Computed values

Within r2SCAN, KSr2V4Si2N11 (space group P4bm) is found to have an incompressibility of 100 GPa. Within r2SCAN+rVV10, sinoite (Si2ON2) is found to have an incompressibility of 126 GPa. Within r2SCAN, KHgZnF6 (space group F-43m) is found to have an incompressibility of 79 GPa. Ti2Nb (space group P6/mmm) was studied in r2SCAN, where its incompressibility equals 125 GPa. Rb2LiSi4As5Te2 (space group Cmc21) was studied in LDA, where its incompressibility equals 32 GPa. LaOI (space group P4/nmm) was studied in r2SCAN+rVV10, where its incompressibility equals 32 GPa. Within r2SCAN+rVV10, Zn3Ru8Te19 (space group Cmc21) is found to have an incompressibility of 101 GPa. Within r2SCAN+U, FeSnO3F (space group Amm2) is found to have an incompressibility of 181 GPa. Cr2O3 (space group R-3c) was studied in r2SCAN+U, where its incompressibility equals 233 GPa. In the lab, Cr2O3 (R-3c) shows a bulk modulus of 234 GPa (eskolaite, single crystal, 298 K, adiabatic). Sc2ZrN3 (space group P-3m1) was studied in r2SCAN, where its incompressibility equals 228 GPa. RbB2AsO6 (space group R-3) was studied in r2SCAN, where its incompressibility equals 74 GPa. Within r2SCAN, Li2MgMn3GeAs2 (space group P4/nmm) is found to have an incompressibility of 51 GPa. Cs4HgGa12Sb6P4 (space group I-42m) was studied in r2SCAN, where its incompressibility equals 49 GPa. Zn4Sn2SeS3Cl8 (space group Pm) was studied in r2SCAN+rVV10, where its incompressibility equals 23 GPa. Within r2SCAN+D4, HfNbBi2 (space group P4/nmm) is found to have an incompressibility of 45 GPa. Within r2SCAN, YMg2 (space group Fd-3m) is found to have an incompressibility of 44 GPa. Within r2SCAN+rVV10, Cs3InAs2 (space group P21/c) is found to have an incompressibility of 15 GPa. MgCoAlO4 (space group Imma) was studied in r2SCAN+U, where its incompressibility equals 207 GPa. Within r2SCAN, NiAs-type PtBi is found to have an incompressibility of 119 GPa. Na5Cd12In12 (space group I-43m) was studied in r2SCAN, where its incompressibility equals 40 GPa. Within r2SCAN+rVV10, HgIn4S6 (space group C2/m) is found to have an incompressibility of 63 GPa. Within r2SCAN, BaSr2Al2Ge2 (space group Immm) is found to have an incompressibility of 43 GPa. Th(TeO3)2 (space group P21/c) was studied in r2SCAN+rVV10, where its incompressibility equals 54 GPa. Within r2SCAN+U, Cu3CoRh2O6 (space group P-3m1) is found to have an incompressibility of 182 GPa.